Computed values

| Formula | Symmetry | System | Functional | Remark | Result |
|---|---|---|---|---|---|
| bare α-Al2O3(0001) | - | Si atom (bonded to 4 O) of intact adsorbed Si(OEt)4, coverage 0.73 per nm² | HSE06 ΔSCF on r2SCAN+rVV10 geometries | its lab check passed, but had no case like this | Si 2p3/2 BE (vs. E_vac of the adsorbate-free surface, one-point calibration to experiment) 108.40 eV |
| Si(111) with one H on each top Si atom | - | etch step (*Si)GeHCl2 → *SiCl + GeHCl(g) (GeHCl leaving), 1.15 nm² surface cell | r2SCAN+rVV10 | - | length of the newly formed Si-Cl bond in the product 2.09 angstrom |
| hexagonal YZnGa | P63/mmc, #194 | structure optimized with r2SCAN | r2SCAN | - | (ρ₀λ)_a, constant mean free path 17.7 ×10⁻¹⁶ Ω m²; ρ₀λ product along c (constant mean free path approximation) 27.6 ×10⁻¹⁶ Ω m²; ρλ (constant λ, from direction-averaged σ) 20.1 ×10⁻¹⁶ Ω m² |
| P4mm KNbO3(001) slab between two SrO-terminated SrRuO3(001) electrodes held at the same potential | - | monodomain ferroelectric of 17 cation planes with NbO2 terminations, cubic-perovskite-type SrRuO3 epitaxially strained to it, atomically sharp interfaces | RPBE on r2SCAN+rVV10 geometries | the same calculation in HSE06 missed its lab check; carriers spilled into the film in r2SCAN+rVV10, so barriers and fields reflect a pinned band edge, not the interface | electron barrier height for polarization directed away from the interface 0.05 eV; Schottky barrier for electrons Φ_Bn (P toward the contact) -0.50 eV; depth of the valence-band maximum below the electrode Fermi level (P away from the interface) 1.59 eV; E_F − E_V at the interface that the polarisation points towards 2.14 eV |
| amorphous phase of In-Ga-Zn-O with 2:2:1 cation stoichiometry | - | Ga atom (bonded to 4 O; 3.61 Å from the defect) at interstitial H (charge +1; as a hydroxyl; nearest metals In at 2.6 Å, Ga at 2.6 Å, In at 2.7 Å, Ga at 2.7 Å and Ga at 3.0 Å) | LAK on r2SCAN geometries | such values missed their lab check; a learned potential made the glass | gallium-71 quadrupolar coupling C_Q 9.0 MHz |
| amorphous InGaZnO4 of low density (5.24 g/cm³) | - | O atom (bonded to 3 In at 2.13 to 2.16 Å), defect-free, quenched sample 2 | LAK on r2SCAN geometries | such values missed their lab check; a learned potential made the glass | ¹⁷O QCC (C_Q) 1.72 MHz |
| HCN* dissociation to CN* + H* on Si-terminated RhSi(011), a MnP-type structure indexed with b < a < c | - | - | harmonic transition-state theory on RPBE//rev-vdW-DF2 | - | log10(k_f/s⁻¹) at 200 °C 3.9; log10(k_f/s⁻¹) at 300 °C 5.5; log10(k_f/s⁻¹) at 400 °C 6.7; log10 of the reverse rate constant in s⁻¹ at 300 °C, per site at unit coverages 1.3; log10 of the reactive sticking probability at 300 °C -7.5 |
| cubic gallium(III) arsenide | - | interstitial fluorine (F_i) diffusion, path: the lowest for long-range travel, charge -1 | HSE06 | the same calculation in r2SCAN missed its lab check | lowest principal value of the elastic dipole difference, saddle point minus orientation-averaged ground state (positive = expansive) -4.7 eV; ΔP_2 (ΔP_1 ≤ ΔP_2 ≤ ΔP_3), principal values of the saddle-point elastic dipole minus the orientation-averaged ground-state dipole, positive = expansive 3.1 eV; largest principal value of the saddle-point elastic dipole tensor relative to the orientationally averaged ground-state dipole tensor (positive for lattice expansion) 3.1 eV |
| Pca2₁ Hf0.5Zr0.5O2 with Ca on 6.25% and W on 6.25% of the cation sites | - | relaxed lattice parameters and positions (zero stress), one Hf14Zr14Ca2W2O64 SQS, no configurational averaging | PBEsol | not checked against measurements | calculated band gap (counting any defect levels) 2.58 eV |
| the gas-phase dissociation NbF4 → NbF3 + F | - | - | ωB97M-V//ωB97X-D3(BJ) | not checked against measurements; a ground state's spin is unsure | BDE at 0 K 5.69 eV |
| NH3 on mixed F/NH-terminated β-Si3N4(0001), 6.0 F and 6.0 NH per nm² | - | adsorbed as the whole molecule, 0.67 per square nanometre | r2SCAN+rVV10 | not checked against measurements | adsorption energy E_ads (negative = exothermic) -0.44 eV |
| O vacancy near the interface of the (001) face of monoclinic HfO2 on amorphous SiO2 | - | 0.6 Å from interface 2 in a-SiO2, coordinated by 1 Hf and 1 Si | r2SCAN | one site in one model; the same calculation in HSE06 missed its lab check | effective U for charge state 0 2.04 eV; effective U for charge state -1 0.54 eV |